Computed values

fcc Al Σ3(112)[1-10] symmetrical tilt grain boundary with O solute (1 solute atom per 0.78 nm²) was studied in r²SCAN (remark: this method missed its lab check), where its segregation energy from an interstitial site in bulk Al (negative if bound) (most stable site) equals -0.24 eV. Within r²SCAN, H at the coincidence interface of Al(111) with Al2-terminated α-Al2O3(0001) (substituting on the most open Al site, one solute atom per 0.83 nm², matched at 3:1 surface cells, rotated by 30°, Al2O3 strained by 2.8% and 2.8%) (remark: not checked against measurements; an idealized interface, with no sites tried inside the Al2O3; the interface's composition is only metastable; the solute relaxes over 1 Å off that site) is found to have a segregation energy from an interstitial site in bulk Al (negative if bound) of -0.61 eV. Within r²SCAN, H at the Al(111)/TiN(111) coincidence interface with Ti-terminated TiN (areal solute density 1/0.90 nm⁻², commensurate 13:12 surface cells, θ = 16.1°, ε(TiN) = -1.7%, -1.7%) (remark: not checked against measurements; an idealized interface, with no sites tried inside the TiN) is found to have a segregation energy from an interstitial site in bulk Al (negative if bound) (most stable site) of -0.73 eV.